Computed values

ordered Al₂Zr₀.₅Ti₀.₅O₅ [Amm2, #38] by DFT (LDA) → me* 3.64 m_0
MgGeO₃ [C2/m, #12] by DFT (PBEsol) → me* 0.31 m_0
AlSe [C2/m, #12], 2D sheet, 1 layer by rev-vdW-DF2 → me* 0.34 m_0
ordered GaSb₀.₂₅As₀.₅P₀.₂₅ [P4̄2m, #111] by PBEsol+D3(BJ) (remark: doubtful: the gap is so narrow that the bands may be inverted) → me* 0.03 m_0
ordered In₀.₅Ga₀.₅S [P6₃mc, #186], 2D sheet, 1 layer by r2SCAN+D3(BJ) → me* 0.23 m_0
Ga₂LaYO₆ [R32, #155] by LAK → me* 0.53 m_0
SnO₂ [P6₄22, #181] by DFT (r2SCAN) → me* 0.36 m_0; vs expt.: SnO2 (P42/mnm): electron mass = 0.3 m_e (density-of-states)
MoSeTe, 2D sheet by GLLB-SC → me* 0.59 m_0
Sc₂GeSiO₇ [Cm, #8] by DFT (PBEsol) (remark: doubtful) → me* 2.19 m_0
Sb₂SeTe₂ [Pm, #6], 2D sheet, 1 layer by PBE+D3(BJ) → me* 0.11 m_0
2H-WTe₂, 2D sheet, 2 layers by GLLB-SC → me* 0.29 m_0
LuInAl₂O₆ [R3, #146] by AM05 → me* 0.35 m_0
PtSTe, 2D sheet by DFT (PBE) → me* 1.03 m_0
ordered Mg₀.₂₅Cd₀.₂₅Zn₀.₂₅Hg₀.₂₅Te [Aem2, #39] by DFT (r2SCAN) → me* 0.10 m_0
YInAlGaO₆ [R3, #146] by DFT (PBEsol) → me* 0.32 m_0
δ-GaSe [P6₃mc, #186], 2D sheet, 3 layers by r2SCAN+D3(BJ) (remark: doubtful) → me* 0.15 m_0
B₆PN₅ [P31m, #157] by GFN1-xTB (tight binding) → me* 1.63 m_0
ordered Mg₀.₅Cd₀.₅Cl₂ [C2/m, #12] by PBE+D3(BJ) → me* 0.45 m_0
Sb₂Se₂Te [R3m, #160], 2D sheet, 1 layer by PBE+D3(BJ) → me* 0.11 m_0
MgZnGeO₄ [Imma, #74] by RPBE → me* 0.31 m_0
La₃ScO₆ [R3, #146] by PW91 → me* 0.87 m_0
Zn3NiTiSiO8 [R3m] by DFT (PBEsol) (remark: doubtful) → me* 3.20 m_0
ordered Al₀.₅In₀.₅GaO₃ [R3, #146] by DFT (LDA) → me* 0.26 m_0
Sc3In2GaN6 [C2/m] by DFT (r2SCAN) (remark: doubtful) → me* 0.66 m_0
ordered LiAl₀.₅Ga₀.₅O₂ [C222₁, #20] by DFT (LDA) → me* 0.45 m_0
ordered Sn₀.₇₅Si₀.₂₅C [P4̄3m, #215] by DFT (r2SCAN) → me* 0.59 m_0
Zn4SnGeSi2N8 [P1] by DFT (PBEsol) → me* 0.23 m_0
PbGe₃STe₃ [Pm, #6] by DFT (LDA) → me* 0.45 m_0
SnZnSe₂ [R3m, #160] by rev-vdW-DF2 (remark: doubtful) → me* 0.32 m_0
HfGe2N4 [Fd-3m] by GLLB-SC → me* 0.82 m_0
ordered AlP₀.₂₅Sb₀.₂₅As₀.₅ [Pm, #6] by RPBE → me* 0.19 m_0
Li2BaMgAs2O8 [P-3] by PBEsol+D3 → me* 0.50 m_0